Computed values

r2SCAN+rVV10 predicts that RbSbOSe [#9] has a ⟨q_Bader⟩(Rb) of 0.83 e, a ⟨q_Bader⟩(Sb) of 1.46 e, a ⟨q_Bader⟩(O) of -1.29 e and a ⟨q_Bader⟩(Se) of -0.99 e. r2SCAN meta-GGA gives Ca3Ge2As4 [P21/c] a ⟨q_Bader⟩(Ca) of 1.46 e, a ⟨q_Bader⟩(Ge) of 0.37 e and a ⟨q_Bader⟩(As) of -1.27 e.